Calculations on zinc-blende SiGe with GGA-PBE yield a Hill-averaged shear modulus GH of 55.89 GPa, a Young's modulus (Voigt–Reuss–Hill average) of 133.9 GPa, a c11 of 130.1 GPa and a c44 of 67.55 GPa.